First-principles data

Task: estimate the RPBE//r²SCAN+rVV10 result for the reaction O-H* + WCl5 → O-WCl4* + HCl (first ligand exchange) on hydroxylated monoclinic HfO₂(1̄11) with 2.3 terminal and 2.3 bridging OH/nm² (cell cross-section 1.31 nm² parallel to the surface) (remark: r2SCAN+rVV10 missed its lab check on barriers; a higher saddle may lie on the way; other bonds change too).
Answer: activation barrier (from the adsorbed state) 1.61 eV